reaction NiCp2* → Ni(cyclo[CCHCHCHCH])(Cp)* + H* on Ni-terminated δ-Ni2Si(100) (axes b < a < c)
functional: harmonic transition-state theory on optB88-vdW//rev-vdW-DF2
remark: the same calculation in rev-vdW-DF2 missed its lab check on barriers; an adsorbate's ring lies on the surface, and has nearly left its metal
log10 of the backward rate constant in s⁻¹ (300 °C, per site at unit coverages): -13.8

the reaction Al(CH3)* + H* → Al* + CH4* on Al/Cu-terminated η2-CuAl(001) (axes b < c < a)
functional: harmonic transition-state theory on r2SCAN+rVV10//rev-vdW-DF2
remark: the same calculation in rev-vdW-DF2 missed its lab check on barriers
log10 of the backward rate constant in s⁻¹ (300 °C, per site at unit coverages): -0.2

CH3CH2I* → CH2CH2I* + H* on Mo(110) precovered with 10.7 F/nm², 1.12 nm² cell
functional: harmonic transition-state theory on RPBE//rev-vdW-DF2
remark: the layer rearranges into a higher form than its reference, and a lower one may exist; an adsorbed state may be short-lived; the layer has a lower arrangement that the search missed; the barrier may be too high, as the path starts above the reactants' lowest state
log10 of the backward rate constant in s⁻¹ (300 °C, per site at unit coverages): 4.1

surface reaction CHC* → C2* + H* on CsCl-type RuSi (110), Ru/Si-terminated, carrying 14.4 Si per nm² beforehand, 0.97 nm² cell
functional: harmonic transition-state theory on RPBE//rev-vdW-DF2
remark: the surface itself rearranges; the barrier may be too high, as the path starts above the reactants' lowest state
log10 of the backward rate constant in s⁻¹ (300 °C, per site at unit coverages): 2.7

reaction Rh(hfac)(CO)2* + H* → Rh(CO)2* + Hhfac* on Rh(111), Hhfac: hexafluoroacetylacetone (enol), hfac: hexafluoroacetylacetonate
functional: harmonic transition-state theory on optB88-vdW//rev-vdW-DF2
remark: the same calculation in rev-vdW-DF2 missed its lab check on barriers; a ligand is bound by another atom than usual; the saddle is only one stage's, and another may be higher; DFT didn't follow the whole path
log10 of the backward rate constant in s⁻¹ (300 °C, per site at unit coverages): 6.1

H transfer to the surface, BH2OC(CH3)(CHC(CH3)(O))* → BHOC(CH3)(CHC(CH3)(O))* + H*, on Ir(100)
functional: harmonic transition-state theory on optB88-vdW//rev-vdW-DF2
remark: the same calculation in rev-vdW-DF2 missed its lab check on barriers; no saddle was found on the path
log10 of the backward rate constant in s⁻¹ (300 °C, per site at unit coverages): 7.7
log10 of the reaction probability per collision from the gas (300 °C): 0.0

reaction Ni(dmap)2* + O* → Ni(CH3N(CH3)CH2C(CH3)O)(dmap)* + OH* on Ni(111), dmap: 1-dimethylamino-2-propoxide
functional: harmonic transition-state theory on r2SCAN+rVV10//rev-vdW-DF2
remark: the same calculation in rev-vdW-DF2 missed its lab check on barriers
log10 of the backward rate constant in s⁻¹ (300 °C, per site at unit coverages): 1.0

reaction Ni(CH2CHCH2)(Cp)* → Ni(cyclo[CCHCHCHCH])(CH2CHCH2)* + H* on Al/Ni-terminated NiAl(110) precovered with 0.6 Ni(Cp) per nm², 1.64 nm² cell
functional: harmonic transition-state theory on r2SCAN+rVV10//rev-vdW-DF2
remark: the same calculation in rev-vdW-DF2 missed its lab check on clean surfaces' barriers; an adsorbate's ring lies on the surface, and has nearly left its metal; DFT didn't follow the whole path
log10 of the backward rate constant in s⁻¹ (300 °C, per site at unit coverages): -3.6

reaction Si2H6* → 2 SiH3* on Si-terminated tetragonal MoSi2(112) precovered with 2.4 (CH3)3CN per nm², 1.65 nm² cell
functional: harmonic transition-state theory on RPBE//rev-vdW-DF2
log10 of the backward rate constant in s⁻¹ (300 °C, per site at unit coverages): -3.9
log10 of the reaction probability per collision from the gas (300 °C, if the layer doesn't block it): -26.0

SiH3Cl* → SiH3* + Cl* on Ni/Si-terminated NiSi(111) with 1.3 iPr-amd per nm², 1.54 nm² cell, iPr-amd: N,N'-diisopropylacetamidinate
functional: harmonic transition-state theory on RPBE//rev-vdW-DF2
remark: only an estimate, as no saddle converged
log10 of the backward rate constant in s⁻¹ (300 °C, per site at unit coverages): -3.0
log10 of the reaction probability per collision from the gas (300 °C, if the layer doesn't block it): -13.2

reaction W(C6H6)2* + O* → W(C6H6)* + cyclo[CH(O)CHCHCHCHCH]* on W(110)
functional: harmonic transition-state theory on rev-vdW-DF2
remark: this method missed its lab check on barriers; an adsorbate's ring lies on the surface, and has nearly left its metal; only an estimate, as no saddle converged
log10 of the backward rate constant in s⁻¹ (300 °C, per site at unit coverages): -20.6

reaction Al(CH3CH(CH2)CH3)I2* → AlI2* + CH3CH(CH2)CH3* on Al-terminated D023-ZrAl3(110)
functional: harmonic transition-state theory on rev-vdW-DF2
remark: this method missed its lab check on barriers; no saddle, as the path falls straight to the products; a reactant or product has no intact minimum
log10 of the backward rate constant in s⁻¹ (300 °C, per site at unit coverages): 11.0